DFT results

Crystal & Space group & System & Functional & Result \\
\hline
SrHfP2 & R-3m & - & LDA & N(E) within ~0.2 eV of EF 0.161 states/eV per atom; ⟨vF⟩ 6.048 10⁵ m/s \\
Hf2MoAl3 & R-3m & - & LDA & N(E) within ~0.2 eV of EF 0.694 states/eV per atom \\
dinickel phosphide (Ni₂P) & Fm-3m & - & PBEsol & N(E) within ~0.2 eV of EF 0.800 states/eV per atom; ⟨vF⟩ 4.576 10⁵ m/s; GH 64.47 GPa; Young's modulus E in the Hill approximation 175.1 GPa; C11 260.2 GPa; C12 177.7 GPa \\
MoAu3 & P63/mmc & - & PBEsol+SOC & N(E) within ~0.2 eV of EF 1.087 states/eV per atom \\
Ru₂C & Pnnm & - & r2SCAN & N(E) within ~0.2 eV of EF 0.965 states/eV per atom \\
W₂TaC₂ & Immm & - & HSE06 & N(E) within ~0.2 eV of EF 0.232 states/eV per atom \\
WMoRu4Ir2 & Amm2 & - & MS-PBEl & N(E) within ~0.2 eV of EF 0.600 states/eV per atom \\
HfZrCTe & P63mc & - & PBEsol & N(E) within ~0.2 eV of EF 0.233 states/eV per atom; GH 103.8 GPa; Young's modulus E in the Hill approximation 253.8 GPa; C11 268.0 GPa; C12 79.71 GPa; C13 97.34 GPa \\
TiNbAlC & P-3m1 & - & PBEsol & N(E) within ~0.2 eV of EF 0.302 states/eV per atom; total energy with respect to the P-6m2 structure 24.09 meV/atom \\
RhLaP & I4₁md & -2.4% strain along the [110] axis, no transverse cell relaxation & PBEsol & N(E) within ~0.2 eV of EF 0.534 states/eV per atom; ΔE vs. the undeformed cell 6.746 meV/atom; uniaxial tensile stress (negative in compression) -4.711 GPa \\
Au₂InSb & R-3m & +2.4% strain along the [1-100] axis, no transverse cell relaxation & PBEsol & N(E) within ~0.2 eV of EF 0.444 states/eV per atom; ⟨vF⟩ 10.84 10⁵ m/s; ΔE vs. the undeformed cell 4.956 meV/atom; uniaxial tensile stress (negative in compression) 2.857 GPa \\
AlCuLaSi₂ & I4mm & - & HSE06 & N(E) within ~0.2 eV of EF 0.204 states/eV per atom \\
AlV₃ & Pm-3n & [110] axis strained uniaxially by +0.75% & LDA & N(E) within ~0.2 eV of EF 1.620 states/eV per atom; maximum local spin moment 0.000 μB \\
Ga₂AgLa & R-3m & - & HSE03 & N(E) within ~0.2 eV of EF 0.408 states/eV per atom; ⟨vF⟩ 6.374 10⁵ m/s \\
MoV₂Ti & F-43m & - & AM05 & N(E) within ~0.2 eV of EF 1.816 states/eV per atom; ⟨vF⟩ 3.528 10⁵ m/s \\
ordered Y₃Sn₀.₅Si₀.₅C & Fm-3m & - & PBEsol & N(E) within ~0.2 eV of EF 0.401 states/eV per atom; GH 67.99 GPa; Young's modulus E in the Hill approximation 162.9 GPa; C11 203.0 GPa; C12 33.33 GPa; C44 58.59 GPa \\
Sc2CoAg & P4/mmm & at 6 GPa & PBEsol & N(E) within ~0.2 eV of EF 0.721 states/eV per atom; ⟨vF⟩ 3.972 10⁵ m/s; spin polarization near the Fermi level 1.20 %; maximum local spin moment 0.438 μB \\
CuPtTa & P-6m2 & - & HSE06 & N(E) within ~0.2 eV of EF 0.448 states/eV per atom; ⟨vF⟩ 6.844 10⁵ m/s; GH 80.18 GPa; Young's modulus E in the Hill approximation 215.9 GPa; C11 384.1 GPa; C12 215.8 GPa \\
CuAgHgSnSe2Te2 & C2 & +1.6% biaxial strain in the (010) plane, other dimensions held & PBEsol & N(E) within ~0.2 eV of EF 0.114 states/eV per atom; ΔE vs. the undeformed cell 4.872 meV/atom; avg. in-plane stress (+ = tension) 1.647 GPa \\
InCuTi₄N₂ & P-6m2 & - & r2SCAN & N(E) within ~0.2 eV of EF 0.533 states/eV per atom \\
Al₂LuSi₂ & P-3m1 & (0001) biaxial strain, ε = +1.6% & LDA & N(E) within ~0.2 eV of EF 0.287 states/eV per atom \\
GaZn₃Ti₂ & Pmm2 & with the lattice vectors of Zr₂Zn₃Ga & HSE06 & N(E) within ~0.2 eV of EF 0.452 states/eV per atom \\
Sc₂GeTe & P6₃/mmc & [11-20] axis strained uniaxially by +2.4% & PBEsol & N(E) within ~0.2 eV of EF 0.225 states/eV per atom; ΔE vs. the undeformed cell 3.512 meV/atom; uniaxial tensile stress (negative in compression) 2.101 GPa \\
Ta5V & Cmmm & +2.25% biaxial strain in the (010) plane & PBEsol & N(E) within ~0.2 eV of EF 1.492 states/eV per atom; ΔE vs. the undeformed cell 12.95 meV/atom; avg. in-plane stress (+ = tension) 5.122 GPa \\